Calculated properties

Compound  Symmetry  System  Functional  Remark  Result
monoclinic HfO2  P21/c  C on O's site next to Ta on Hf's site, charge -1, on the O site with 4 Hf at 2.14 to 2.25 Å, atom: Ta with 1 C at 1.96 Å and 6 O at 2.02 to 2.28 Å, part of the defect  HSE06 ΔSCF on r2SCAN geometries  such values missed their lab check, which had only other elements; the frozen core may make Ta's shifts 10 to 20% too large  Ta 4f core-level shift with respect to Ta_Hf in the +1 charge state -2.25 eV
2H-WSe2  P63/mmc  N on Se's site next to Ta on W's site, 2H polytype, at the measured lattice, charge 0, atom: Ta with 1 N at 2.02 Å and 5 Se at 2.58 to 2.62 Å, part of the defect  HSE06 ΔSCF on r2SCAN geometries  such values missed their lab check, which had only other elements; the frozen core may make Ta's shifts 10 to 20% too large  Ta 4f core-level shift with respect to Ta_W in the -1 charge state 0.56 eV
sandwich of non-crystalline Al2O3 between TaN(001) slabs (oxygen content raised by 4.8 atoms per nm²)  -  Ta atom (bonded to 1 O at 2.03 Å and 4 N at 2.15 to 2.27 Å; 2.3 Å from the defect's centre; in the electrode's outer plane) at an N vacancy (in the electrode's outer plane) in a stack  LAK ΔSCF on r2SCAN geometries  atoms' shifts narrowly missed their lab check; one small model of the interface; the stack has a lower, rebuilt form  XPS binding-energy shift of Ta 4f from the same atom's defect-free value -0.40 eV
amorphous Ta2O5 between TiN(001) electrodes with 5.2 more O per nm²  -  Ta atom (bonded to 5 O at 1.83 to 2.14 Å; 2.4 Å from the defect's centre; 3.3 Å into the amorphous Ta2O5 from the electrode's outer plane) at an O vacancy (1.9 Å into the amorphous Ta2O5 from the electrode's outer plane) in a stack  LAK ΔSCF on r2SCAN geometries  atoms' shifts narrowly missed their lab check; one small model of the interface; a lower structure may be missing; a final state screened by an electron from the metal, up to 1 eV under the poorly screened one  XPS binding-energy shift of Ta 4f from the same atom's defect-free value 0.06 eV
2H-MoS2  -  interstitial H adjacent to a Ta-on-Mo substitution, 2H polytype, at the measured lattice, charge 0, atom: Ta with 1 H at 1.92 Å and 6 S at 2.42 to 2.47 Å, part of the defect  HSE06 ΔSCF on r2SCAN geometries  such values missed their lab check, which had only other elements; the frozen core may make Ta's shifts 10 to 20% too large  Ta 4f core-level shift with respect to Ta_Mo in the -1 charge state 0.71 eV